DFT results

SrHfN2 (strontium hafnium nitride) [P63/mmc, hexagonal]
functional: r²SCAN
incompressibility: 166 GPa

perovskite ScRhO3
functional: r²SCAN
volumetric mass density: 6.27 g cm⁻³
decomposition energy (negative if stable): 22 meV per atom
cohesive energy of the solid: 5.95 eV/atom

intermetallic Ni12Au7Ga4 [C2/m, monoclinic]
functional: r²SCAN
incompressibility: 149 GPa

Y3Cu3Sb4 (yttrium copper antimonide) [I-43d, cubic]
functional: the study of doping limits (r2SCAN, against HSE06's band edges)
depth of the n-type pinning level below the bottom of the conduction band: -0.04 eV
VBM-referenced Fermi energy at the hole-doping limit: -0.61 eV

Bi2Hf4N3 (bismuth hafnium nitride) [P-3m1, trigonal]
functional: r²SCAN
volume: 17.1 Å³ per atom

InNbMoO7 (indium niobium molybdenum oxide) [P21/m, monoclinic]
functional: r2SCAN+rVV10
shear elastic modulus: 52 GPa
Young's modulus of elasticity: 134 GPa

CuBe2InTe4 (copper beryllium indium telluride) [I-4, tetragonal]
functional: r2SCAN+rVV10
shear elastic modulus: 30 GPa
Young's modulus of elasticity: 77 GPa

ScCu14Al [Pmm2]
functional: r²SCAN
shear elastic modulus: 47 GPa
Young's modulus of elasticity: 128 GPa

BaSrSiO4 [P212121, orthorhombic]
functional: r²SCAN
magnetic moment: 0.00 μB/atom

TmAgSe2 [Pnma]
functional: derived from a search for surface states (r2SCAN)
remark: may differ on a face or cut of like energy; 4f levels left out
fraction of the bulk semilocal band gap retained at the surface: 98 %

intermetallic HfTaPd6 [P63/mmc, hexagonal]
functional: r²SCAN
formation energy per atom: -0.65 eV/atom

CsZr18Se4S12 [Cmm2, orthorhombic], He in an interstitial position (He_i)
functional: r²SCAN
Eb of one added He atom: -0.02 eV
partial atomic volume of a single added He atom: 0.8 Å^3
net spin moment change of the simulation cell after inserting one helium atom: 0.00 Bohr magnetons

HgPt4Te3 [Cm]
functional: r²SCAN
formation energy per atom: -0.25 eV/atom

MgSi8As10 [C2/m]
functional: r2SCAN+rVV10
formation energy per atom: -0.05 eV/atom

CeNiZn [P-62m]
functional: r²SCAN
volume: 18.0 Å³ per atom

(001)-oriented Hg2Cd3SeS4 surface [I-4m2, tetragonal]
functional: r2SCAN+rVV10
remark: may be polar
surface energy γ: 1.37 J/m²